DFT results

r2SCAN gives rhombohedral InAsO$_3$ [#160] (at T = 300 K) a lattice thermal conductivity (a) of 7.2 W/(m K), a lattice thermal conductivity (b) of 7.2 W/(m K) and a lattice thermal conductivity (c) of 6.3 W/(m K).

HSE06+SOC gives conduction electrons in tetragonal RbSn$_2$Br$_5$ [#140] a Seebeck coefficient at 900 K (doping 1e+18 per cm³) of -610 μV/K, a Seebeck coefficient at 900 K (doping 1e+19 per cm³) of -413 μV/K, a Seebeck coefficient at 900 K (doping 1e+20 per cm³) of -223 μV/K and a Seebeck coefficient at 900 K (doping 1e+21 per cm³) of -103 μV/K.

HSE06+SOC predicts that conduction electrons in orthorhombic Rb$_2$LiAlBi$_2$ [#72] has a highest power factor over relaxation time (300 K) of 21 ×10¹⁰ W/(m K² s), a highest power factor over relaxation time (600 K) of 44 ×10¹⁰ W/(m K² s) and a highest power factor over relaxation time (900 K) of 59 ×10¹⁰ W/(m K² s).

HSE06 predicts that the As 3d5/2 photoelectron line of stibioclaudetite (SbAsO$_3$) has a binding energy from the valence band top of 41.31 eV.

r2SCAN gives BeCdGe2As4 [I-4] a rms displacement along one axis (Cd, 0 K) of 4.3 pm and a rms displacement along one axis (Cd, 300 K) of 10.8 pm.

HSE06+SOC gives electrons in InSnTe [R-3m] a highest power factor over relaxation time (300 K) of 8.6 ×10¹⁰ W/(m K² s), a highest power factor over relaxation time (600 K) of 25 ×10¹⁰ W/(m K² s) and a highest power factor over relaxation time (900 K) of 43 ×10¹⁰ W/(m K² s).

HSE06 gives defect chalcopyrite cobalt thiogallate an electronic permittivity of 5.57, a refractive index of 2.36, a birefringence of 0.022, a reflectance below the gap of 0.164 and an electronic polarisability of 20.8 Å³ per formula unit.

r²SCAN+rVV10 gives trigonal YH$_2$Br [#164] a mean phonon frequency (Y) of 167 cm-1, a mean phonon frequency (H) of 1002 cm-1 and a mean phonon frequency (Br) of 123 cm-1.